{"formula": "Hf₆CoSn₂ intermetallic", "sg": "P6̄2m", "xc": "r²SCAN", "compression modulus [GPa]": 129}
{"formula": "Nb₂PdAu intermetallic", "sg": "Cmmm", "xc": "r²SCAN", "compression modulus [GPa]": 201}
{"formula": "Pd₄CuSn intermetallic", "sg": "C2/m", "xc": "r²SCAN", "compression modulus [GPa]": 164}
{"formula": "Hf₄C₂AsS", "sg": "P6̄m2", "xc": "r²SCAN", "compression modulus [GPa]": 182}
{"formula": "Sr4Rh3C5", "sg": "C2/m", "xc": "r²SCAN", "compression modulus [GPa]": 77}
{"formula": "IrO₂ (iridium dioxide)", "sg": "Pa3̄", "xc": "r²SCAN", "compression modulus [GPa]": 322}
{"formula": "Na2MgCl4", "sg": "Pbam", "xc": "r²SCAN", "compression modulus [GPa]": 30}
{"formula": "FeNiCu₂ intermetallic", "sg": "P4mm", "xc": "r²SCAN", "compression modulus [GPa]": 174}
{"formula": "Y₆AlSi₂ (yttrium aluminum silicide)", "sg": "Immm", "xc": "r²SCAN", "compression modulus [GPa]": 62}
{"formula": "Cu₃TeS₃F", "sg": "R3m", "xc": "r²SCAN", "compression modulus [GPa]": 67}
{"formula": "Ba₃Rh(CN)₃", "sg": "P6₃/m", "xc": "r²SCAN", "compression modulus [GPa]": 52}
{"formula": "Sr₂InGa intermetallic", "sg": "P2₁/m", "xc": "r²SCAN", "compression modulus [GPa]": 30}
{"formula": "Ni₆Pt intermetallic", "sg": "C2/m", "xc": "r²SCAN", "compression modulus [GPa]": 213}
{"formula": "Sc3Bi2Te", "sg": "C2/m", "xc": "r2SCAN+rVV10", "compression modulus [GPa]": 67}
{"formula": "LaZrTe₃ (lanthanum zirconium telluride)", "sg": "C2/m", "xc": "r2SCAN+rVV10", "compression modulus [GPa]": 49}
{"formula": "AgMo₆Se₈ Chevrel phase", "xc": "r²SCAN", "compression modulus [GPa]": 53}
{"formula": "Ni₉In₂Sb (nickel indium antimonide)", "sg": "P4/mmm", "xc": "r²SCAN", "compression modulus [GPa]": 178}
{"formula": "AlHf₄N₃ (aluminum hafnium nitride)", "sg": "P6₃/mmc", "xc": "r²SCAN", "compression modulus [GPa]": 205}
{"formula": "Zn₂SeS", "sg": "P3m1", "xc": "r²SCAN", "compression modulus [GPa]": 71}
{"formula": "Na₂ZnGe₂Se₆", "sg": "I4/mcm", "xc": "r2SCAN+rVV10", "compression modulus [GPa]": 22}
{"formula": "Nb₂Si (niobium silicide)", "sg": "Pnma", "xc": "r²SCAN", "compression modulus [GPa]": 197}
{"formula": "B2 HfPt", "xc": "r²SCAN", "compression modulus [GPa]": 193}
{"formula": "Ba4CaZn5", "sg": "P4/mmm", "xc": "r²SCAN", "compression modulus [GPa]": 24}
{"formula": "Pt₈In₂Sb (platinum indium antimonide)", "sg": "P4/mmm", "xc": "r²SCAN", "compression modulus [GPa]": 203}